a bilayer of α-In2Se3 (fourfold side down) with its upper layer shifted 1/6 of the cell's long diagonal from AbBcA AcCbA stacking, sites lettered from the bottom, anions in capitals, AbBcA BaAcB is at 1/3 by r2SCAN+rVV10 (remark: not checked against measurements; rough, as the gap is nearly or fully closed; a layer's own planes slip at some shifts, so it may keep its form only by symmetry) => energy relative to AbBcA BaAcB stacking 51.49 meV per unit cell, interlayer spacing between the facing atomic planes 3.315 Å, electrostatic potential step (vacuum above minus below) -2460.6 mV
bilayer of α-In2Se3-type Ga2Se3 (fourfold side down) in AbBcA CbBaC stacking, sites lettered from the bottom, anions in capitals by HSE06-D3(BJ) on r2SCAN+rVV10 geometries (remark: not checked against measurements; sensitive to the layer spacing, which this method didn't relax) => energy relative to AbBcA BaAcB stacking 1.75 meV per unit cell